Mg-Ag-Al compound Mg4Ag3Al (space group Im-3m, no. 229), (211) surface by r2SCAN → surface energy per unit area 1.0 J/m²
Y-Ti-Co compound Y2Ti2Co15 (space group R-3m, no. 166), (11-23) surface by r2SCAN → surface energy per unit area 2.1 J/m²
(100) MgZnSi2P4 surface (space group I-4, no. 82) by r2SCAN → surface energy per unit area 1.1 J/m²
(100) C6Te2F12 surface (space group P2_1/c, no. 14) by r2SCAN+rVV10 → surface energy per unit area 0.1 J/m²
(311) Si3As4 surface (space group P-43m, no. 215) by r2SCAN+rVV10 (remark: may be polar) → surface energy per unit area 1.0 J/m²
ThPb3 (space group Pm-3m), (100) surface by r2SCAN → surface energy per unit area 0.6 J/m²
(102) Zn2SiSe4 surface (space group I-4, no. 82) by r2SCAN → surface energy per unit area 0.5 J/m²
Pb15CrS48 (space group Cm), (100) surface by r2SCAN+rVV10 (remark: may be polar) → surface energy per unit area 0.3 J/m²